Simulation summary

With rev-vdW-DF2, we obtain for an ordered monolayer of the sulfonic acid C8H18O3S (R-SO3H → RSO3* + H*, R = octyl, H* on a surface anion) on bare m-HfO2(-111) surface (coverage 4.58 molecules nm⁻², 2 per surface cell) (remark: this kind of calculation missed its lab check; such changes were mostly too negative) a change in work function on coating (the step in the vacuum level, with no band bending) of -0.69 eV. Calculations on an ordered monolayer of the phosphonic acid C6H7O3P (R-PO(OH)2 → RPO3H* + H*, R = phenyl, H* on a surface anion) on bare α-Al2O3(0001) (5.11 molecules per nm², 2 per cell) with optB88-vdW on rev-vdW-DF2 geometries (remark: this kind of calculation missed its lab check; such changes were mostly too negative; protons moved, so the layer isn't quite the equation's product; includes a rearrangement of the surface) yield a change in work function on coating (the step in the vacuum level, with no band bending) of -0.59 eV.